{"compound": "Ir3Ni", "space_group": "Pmmm", "system": "(110)-oriented surface, t_film = 6.5 Å", "method": "HSE06", "remark": "doubtful: it includes the strain energy of another functional's geometry", "E_surf [J m⁻²]": 2.5}
{"compound": "Ni2CuAl4", "space_group": "R-3m", "system": "(11-20)-oriented surface, t_film = 10.1 Å", "method": "LDA", "remark": "doubtful: it includes the strain energy of another functional's geometry", "E_surf [J m⁻²]": 1.7}
{"compound": "InCrO3", "space_group": "R-3", "system": "(10-11) surface, 8.6 Å film", "method": "HISS", "remark": "doubtful: it includes the strain energy of another functional's geometry", "E_surf [J m⁻²]": 2.4}
{"compound": "LaYAgCu", "space_group": "P4mm", "system": "(110) surface, 5.0 Å film", "method": "r²SCAN", "E_surf [J m⁻²]": 0.9}
{"compound": "ZrTiAg", "space_group": "P4/nmm", "system": "(101) surface, 9.7 Å film", "method": "PBEsol", "E_surf [J m⁻²]": 1.9}
{"compound": "SrCuZnGe2", "space_group": "P4/nmm", "system": "(100)-oriented surface, t_film = 4.3 Å", "method": "LDA", "remark": "doubtful: it includes the strain energy of another functional's geometry", "E_surf [J m⁻²]": 1.1}
{"compound": "KPdH", "space_group": "Cmcm", "system": "(100)-oriented surface, t_film = 10.9 Å", "method": "r²SCAN", "E_surf [J m⁻²]": 0.4}
{"compound": "Bi2Pd", "space_group": "Fm-3m", "system": "(110) surface, 14.3 Å film", "method": "r2SCAN+SOC", "E_surf [J m⁻²]": 0.5}
{"compound": "CaPdBi", "space_group": "F-43m", "system": "(110)-oriented surface, t_film = 7.1 Å", "method": "PET-OMat-S (machine-learned potential)", "E_surf [J m⁻²]": 0.6}
{"compound": "NaO", "space_group": "Cmce", "system": "(110)-oriented surface, t_film = 8.6 Å", "method": "N12-SX", "remark": "doubtful: it includes the strain energy of another functional's geometry", "E_surf [J m⁻²]": 0.6}
{"compound": "Cr2C", "space_group": "R-3m", "system": "(11-20) surface, 5.5 Å film", "method": "HSE06", "remark": "doubtful: it includes the strain energy of another functional's geometry", "E_surf [J m⁻²]": 3.6}
{"compound": "Ti3NSe", "space_group": "Cmcm", "system": "(110)-oriented surface, t_film = 12.2 Å", "method": "r²SCAN", "E_surf [J m⁻²]": 1.7}
{"compound": "Y4Ir2Pd", "space_group": "R-3m", "system": "(0001)-oriented surface, t_film = 15.6 Å", "method": "HSE06", "remark": "doubtful: it includes the strain energy of another functional's geometry", "E_surf [J m⁻²]": 1.0}
{"compound": "Rh8Ni", "space_group": "I4/mmm", "system": "(110)-oriented surface, t_film = 22.5 Å", "method": "r2SCAN+rVV10", "E_surf [J m⁻²]": 3.0}
{"compound": "Hf2Ti3Ge4", "space_group": "P2_1/c", "system": "(010)-oriented surface, t_film = 13.7 Å", "method": "r²SCAN", "E_surf [J m⁻²]": 2.2}
{"compound": "WRuGe2", "space_group": "Fm-3m", "system": "(110)-oriented surface, t_film = 4.3 Å", "method": "r²SCAN", "E_surf [J m⁻²]": 0.9}
{"compound": "NaLiBe2As2", "space_group": "P-3m1", "system": "(11-20) surface, 3.8 Å film", "method": "PET-OMAD-S+D3(BJ) (machine-learned potential)", "E_surf [J m⁻²]": 0.8}
{"compound": "Ta3Cr", "space_group": "P4/mmm", "system": "(110)-oriented surface, t_film = 8.9 Å", "method": "PET-OMat-S (machine-learned potential)", "E_surf [J m⁻²]": 2.4}
{"compound": "Rh2AgSi", "space_group": "P4/mmm", "system": "(110)-oriented surface, t_film = 6.1 Å", "method": "PBEsol", "E_surf [J m⁻²]": 1.8}
{"compound": "MgAuSb", "space_group": "F-43m", "system": "(110)-oriented surface, t_film = 11.4 Å", "method": "SevenNet-l3i5 (machine-learned potential)", "E_surf [J m⁻²]": 0.4}
{"compound": "MgAg2TiS4", "space_group": "I-4", "system": "(100)-oriented surface, t_film = 11.3 Å", "method": "HSE06", "E_surf [J m⁻²]": 0.4}
{"compound": "L21 TaNi2Al", "system": "(110)-oriented surface, t_film = 12.6 Å", "method": "r²SCAN", "E_surf [J m⁻²]": 2.2}
{"compound": "Ga4BNP4", "space_group": "Cm", "system": "(010) surface, 5.4 Å film", "method": "r2SCAN+D3(BJ)-ATM", "E_surf [J m⁻²]": 1.0}
{"compound": "RbKPtTe2", "space_group": "Imm2", "system": "(100)-oriented surface, t_film = 4.0 Å", "method": "r²SCAN", "E_surf [J m⁻²]": 0.5}
{"compound": "ScZrSnC", "space_group": "P-6m2", "system": "(11-20)-oriented surface, t_film = 6.7 Å", "method": "r2SCAN+D3(BJ)-ATM", "E_surf [J m⁻²]": 2.0}
{"compound": "Ru3NiAl6", "space_group": "Amm2", "system": "(010)-oriented surface, t_film = 8.6 Å", "method": "PBEsol", "E_surf [J m⁻²]": 1.9}
{"compound": "SrPtAl2", "space_group": "R-3m", "system": "(11-20) surface, 6.5 Å film", "method": "r²SCAN", "E_surf [J m⁻²]": 1.2}
{"compound": "MgAs2O6", "space_group": "P-31m", "system": "(11-20)-oriented surface, t_film = 7.2 Å", "method": "SevenNet-l3i5 (machine-learned potential)", "E_surf [J m⁻²]": 1.1}
{"compound": "RuNi4Al5", "space_group": "C2/m", "system": "(100) surface, 11.8 Å film", "method": "r²SCAN", "E_surf [J m⁻²]": 2.1}
{"compound": "Sn2STe", "space_group": "Pmc21", "system": "(010) surface, 13.8 Å film", "method": "vdW-DF3-opt1", "remark": "doubtful: it includes the strain energy of another functional's geometry", "E_surf [J m⁻²]": 0.4}
{"compound": "NbRh", "space_group": "P2_1/m", "system": "(010)-oriented surface, t_film = 6.8 Å", "method": "r²SCAN", "E_surf [J m⁻²]": 2.5}
{"compound": "HfCo6Si6", "space_group": "P6/mmm", "system": "(10-11)-oriented surface, t_film = 3.7 Å", "method": "PBEsol", "E_surf [J m⁻²]": 2.3}